DFT results

- triclinic Na6GaP3 (P-1): r2SCAN Ga–P nearest-neighbor distance 2.32 Å, Na–P nearest-neighbor distance 2.86 Å
- CsCuBe2F8 (R-3): r2SCAN mean atomic volume 14.3 Å3/atom
- monoclinic Pd3Ag2Au (P2_1/m): r2SCAN unscreened free-electron (Drude) plasma energy 5.45 eV, smallest eigenvalue of the unscreened plasma frequency tensor 5.21 eV, plasmonic figure of merit −ε′/ε″ at 633 nm 0.45, solar absorptance α_s (opaque) 35 %, light transmittance τ_v of a 10 nm layer 30 %, width of the photon-energy range with hyperbolic dispersion 0.00 eV
- trigonal Ti4Sn2CN (P-3m1): r2SCAN Ti 3d partial density of states at the Fermi level per eV per Ti atom 0.95, Sn 5s partial density of states at the Fermi level per eV per Sn atom 0.031, Sn 5p partial density of states at the Fermi level per eV per Sn atom 0.23, C 2p partial density of states at the Fermi level per eV per C atom 0.044, N 2p partial density of states at the Fermi level per eV per N atom 0.068